| Compound | Symmetry | System | Theory | Remark | Surface energy [J/m2] |
|---|---|---|---|---|---|
| (0 1 0)-oriented ordered Hf0.8Zr0.2N surface | Immm | 6.8 Å thick layer | DFT (PBE) | - | 1.44 |
| (1 1 0)-oriented Ti2CN surface | P4/mmm | 8.5 Å thick layer | DFT-LDA | doubtful: it includes the strain energy of another functional's geometry | 1.82 |
| (1 0 0)-oriented Ni3AuIn2 surface | I4mm | 3.9 Å thick layer | MACE-MPA-0 (machine-learned potential) | - | 1.01 |
| (1 0 0)-oriented TaZrCu surface | I4mm | 4.3 Å thick layer | DFT (PBEsol) | - | 2.30 |